Computed values

* Cs2GeTe2 (space group #72): HSE06 calculated lowest direct bandgap 1.903 eV
* Na2SO3 (space group #14): r2SCAN calculated lowest direct bandgap 5.590 eV
* ordered In0.25Ga0.75TlSe2 (space group #156), with the lattice vectors of InGa3Al4Se8: rev-vdW-DF2 (remark: doubtful: the gap is so narrow that the bands may be crossed or inverted) calculated lowest direct bandgap 0.019 eV
* ordered WS0.5Se0.5Te (space group #156): GW (G0W0 from r2SCAN) calculated lowest direct bandgap 0.694 eV
* ordered CrAl0.5In0.5Se3 (space group #8), AFM stacking of FM (001) layers: r2SCAN+rVV10 calculated lowest direct bandgap 1.266 eV
* Cu2ZnSnS4 (space group #121), +2.25% [110] uniaxial strain, lateral dimensions fixed: HSE03 calculated lowest direct bandgap 0.998 eV
* SrCaZnP2 (space group #36), biaxial ε∥ = -1%, (001) plane: vdW-DF calculated lowest direct bandgap 1.280 eV
* MoPt2Se5Te (space group Cm), -0.75% uniaxial strain along [010]: r2SCAN+rVV10 calculated lowest direct bandgap 0.183 eV
* ordered Cs0.5Li0.5Te0.5Se0.5 (space group #156): sX-LDA calculated lowest direct bandgap 0.427 eV, direction-averaged hole mass mh (harmonic mean) 1.017 m_0
* chalcopyrite CuGaSe2 (space group I-42d), -0.8% biaxial strain in the (110) plane: HSE06 calculated lowest direct bandgap 1.457 eV, median energy of optical excitations 5.943 eV, energy difference ΔE with respect to the unstrained lattice 1.116 meV per atom, half-trace of the in-plane stress tensor (compression negative) -1.121 GPa; vs experiment: unstrained CuGaSe2 (chalcopyrite, I-42d): band gap 1.7 eV (298 K)
* ordered ZnS0.25Te0.75 (space group #160): HSEsol calculated lowest direct bandgap 1.301 eV
* InGa4PAs4 (space group R3m), at 2 GPa: evGW0@PBEsol calculated lowest direct bandgap 1.175 eV
* Zn5SeTe4 (space group I-4): PBEsol+D3 calculated lowest direct bandgap 1.360 eV
* alpha-NbO2 (space group #88), biaxial ε∥ = -1%, (001) plane: DSH calculated lowest direct bandgap 1.686 eV
* LiNbO3-type ZnSnO3 (space group R3c): TASK calculated lowest direct bandgap 2.675 eV; vs experiment: band gap 3.4 eV
* Al4CO4 (space group #36), under +4.5% shear between [010] and [100]: HSE06 calculated lowest direct bandgap 5.256 eV, median energy of optical excitations 10.88 eV, energy difference ΔE with respect to the unstrained lattice 5.387 meV per atom, shearing stress 3.009 GPa
* C14H14N4O6 (space group #2): HSE06+D3(BJ) calculated lowest direct bandgap 3.545 eV
* C12H28NiP2Se4 (space group #14), at a pressure of 3 GPa: LDA calculated lowest direct bandgap 0.843 eV
* Li2MgCl4 (space group Cmmm): HSE06 calculated lowest direct bandgap 7.317 eV
* Si2CN4 (space group #41): LDA calculated lowest direct bandgap 4.329 eV
* β-KrF2: HSE06+D3(BJ) calculated lowest direct bandgap 5.125 eV
* C7H7IN2O (space group #2): HSE06+D3(BJ) calculated lowest direct bandgap 2.937 eV
* ordered Sn0.5Ge0.5Se0.25Te0.75 (space group #8): mBJ calculated lowest direct bandgap 0.530 eV
* HfPtSSe3 (space group Pm): HSE06+D3 calculated lowest direct bandgap 1.318 eV, modulus of rigidity (Hill average) 19.98 GPa, Young's modulus E in the Hill approximation 49.52 GPa, Poisson's ratio (Voigt–Reuss–Hill average) 0.239